Simulation summary

Crystal & Method & Te-C bond distance to the departing ligand in the reactant complex [angstrom] & Σ(Wiberg-Mayer bond orders) to the leaving ligand & Inverse compliance constant of the breaking bond [N/m] & Total Bader charge of the departing ligand in the reactant complex [e] & Unrelaxed electronic dissociation energy [kJ mol⁻¹] \\
\hline
gas-phase reaction Te(tBu)2 → Te(tBu) + tBu & PBE0-D3(BJ) & 2.193 & 0.91 & 172 & -0.15 & 247 \\
gas-phase reaction TeH(iBu) → TeH + iBu & PBE0-D3(BJ) & 2.161 & 0.98 & 195 & -0.16 & 280 \\